Simulation summary

[PBEsol+D3(BJ)] Ba2Ca2Ag4TeS3F4 [I4mm] (remark: doubtful: it includes the strain energy of another functional's geometry): excess enthalpy over a mechanical mixture of P4mm BaCaAg₂Te₂F₂ and P4mm BaCaAg₂S₂F₂ = 29.61 meV/atom
[DFT-HSE06] Ba2Ca2Ag4Te3SF4 [I4mm]: excess enthalpy over a mechanical mixture of P4mm BaCaAg₂Te₂F₂ and P4mm BaCaAg₂S₂F₂ = 19.70 meV/atom